clean (10-10) facet of wurtzite-structure ZnO, reaction ZnCl2(THF)* + THF(g) → ZnCl2(THF)2* at a top Zn atom (originally bonded to 3 O), in-plane supercell area: 1.34 nm2 by rev-vdW-DF2//r2SCAN+rVV10 (remark: not checked against measurements; a state may be metastable) → energy of reaction for ligand uptake -0.63 eV
amorphous HfF4, reaction Hf(NMe2)* + F* + Ga(NMe2)3(g) → Hf(NMe2)2* + GaF(NMe2)2(g) at a top Hf atom (originally bonded to 6 F), 1.39 nm² cell by rev-vdW-DF2//r2SCAN+rVV10 (remark: not checked against measurements; one site of one small amorphous model) → energy of reaction for ligand uptake 0.46 eV
β-ZrF4(100) with one added ZrF4 unit, reaction Zr* + PMe3(g) → Zr(PMe3)* at the added Zr atom (originally bonded to 6 F), 1.54 nm² cell by HSE06-D3(BJ)//r2SCAN+rVV10 (remark: not checked against measurements; a state may be metastable) → energy of reaction for ligand uptake -1.53 eV
InF3(01-12), reaction In(NMe2)2* + F* + Ga(NMe2)3(g) → In(NMe2)3* + GaF(NMe2)2(g) at a top In atom (originally bonded to 6 F), 1.17 nm² cell by HSE06-D3(BJ)//r2SCAN+rVV10 (remark: not checked against measurements; a state may be metastable) → energy of reaction for ligand uptake 0.22 eV
fluorinated β-Ga2O3(010), with 11.6 F per nm², reaction Ga(OH)* + F* + H2O(g) → Ga(OH)2* + HF(g) at a top Ga atom (originally bonded to 3 F and 2 O), 1.37 nm² cell by ωB97M-V//r2SCAN+rVV10 (remark: not checked against measurements; the surface is metastable, as it has a lower form) → energy of reaction for ligand uptake -0.07 eV
ZnF2(110), reaction Zn* + F* + HBr(g) → ZnBr* + HF(g) at a top Zn atom (originally bonded to 5 F), 1.65 nm² cell by r2SCAN+rVV10 (remark: not checked against measurements) → energy of reaction for ligand uptake -0.42 eV
CuCl2(001), reaction Cu* + Cl* + C2H6(g) → Cu(C2H5)* + HCl(g) at a top Cu atom (originally bonded to 4 Cl), 1.67 nm² cell by rev-vdW-DF2//r2SCAN+rVV10 (remark: not checked against measurements; a lower magnetic state may exist; a state may be metastable; an electron also moves, which the equation doesn't show; its electronic state is in doubt) → energy of reaction for ligand uptake 0.89 eV
Y2O3(111) (bixbyite, Ia-3, fluorinated surface, 3.1 F/nm²), reaction YCl2* + F* + SiCl4(g) → YCl3* + SiFCl3(g) at a top Y atom (originally bonded to 3 O and 3 F), in-plane supercell area: 1.94 nm2 by ωB97M-V//r2SCAN+rVV10 (remark: not checked against measurements; a state may be metastable) → energy of reaction for ligand uptake -0.44 eV